DFT results

monoclinic HfO2, Al_i defect
functional: r2SCAN with HSE06 band edges
remark: a lower state may be missing; such peaks were too low in GaN
PL band maximum ħω_max for radiative capture of a VBM hole in charge state +1: 2.67 eV